DFT results

| Formula | Space group | System | Theory | Remark | Result |
|---|---|---|---|---|---|
| Rb2AsP2 | Fmmm | neutral P-on-As antisite, 50-atom cell, from the pure elements | HSE | doubtful: it includes the strain energy of another functional's geometry | formation energy -0.10 eV |
| Al2Ba3Sn2 | Immm, no. 71 | (100) face, 9.1 Å thick | r²SCAN | - | work function 2.86 eV |
| CaGe2Rh2 | P4/nmm, no. 129 | (100) face, 6.3 Å thick | LDA | - | work function 4.20 eV |
| AgGaTe3Zn | P1, no. 1 | - | r²SCAN | - | volume 30.0 Å³/atom |
| AlB2 | P6/mmm | O substituting for B, 3.12% O | GGA-PBEsol | - | density of states within about 0.4 eV of the Fermi level 0.139 states/eV per atom |
| Pd3Te4 | C2/m, no. 12 | - | r²SCAN | - | volume 23.6 Å³/atom |
| BeHg3S4 | I-42m | - | N12 | - | calculated band gap 0.70 eV |
| Ni2P3V | Pmc21, no. 26 | - | r²SCAN | - | lattice constant a 3.224 Å; lattice constant b 8.721 Å; lattice constant c 5.198 Å; density 5.937 g/cm³; mean distance to the nearest neighbour 2.266 Å; shortest distance between two atoms 2.200 Å |
| YTaGe | P4/nmm | - | SevenNet-0 (machine-learned potential) | - | elastic constant C44 28.63 GPa; Poisson's ratio (Hill average) 0.399; longitudinal speed of sound in a polycrystal 3.505 km/s; transverse speed of sound in a polycrystal 1.437 km/s; elastic Debye temperature 174.9 K |
| Ga2LaPdSi | Imm2, no. 44 | - | PET-MAD-S 1.6 (machine-learned potential) | - | lowest optical phonon at the zone centre (negative if imaginary) 13.44 cm⁻¹ |
| O3PtSr | R-3, no. 148 | (11-20) face, 11.1 Å thick | SCAN+rVV10 | - | calculated smallest direct gap 1.016 eV |
| AlGeLa | P63/mmc, no. 194 | Si on the Al site (SiAl), 1/12 substitution | r²SCAN | - | density of states within about 0.4 eV of the Fermi level 0.425 states/eV per atom |
| rock salt SY | - | (001) face, 10.9 Å thick | HSE | doubtful: it includes the strain energy of another functional's geometry | surface energy 0.64 J/m2 |
| MnFeB2 | Amm2 | neutral Fe-on-Mn antisite, 24-atom cell, from the pure elements | HSE | doubtful: it includes the strain energy of another functional's geometry | formation energy 0.03 eV |
| ClCoF | P21/m, no. 11 | isolated sheet, 2-layer | r²SCAN | - | ionization potential 6.59 eV |
| V3Co | Pm-3n | Ge substituting for Co, 1 in 8 | GGA-PBEsol | - | density of states within about 0.4 eV of the Fermi level 1.060 states/eV per atom |